Task: estimate the HSE06-D3(BJ)//r2SCAN+rVV10 result for the reaction La(SCH3)3* → La vacancy + La(SCH3)3(g) at a top La atom (originally bonded to 8 Cl) on LaCl3(10-10) (1.96 nm² cell) (remark: not checked against measurements).
Answer: energy to desorb the etch product 6.65 eV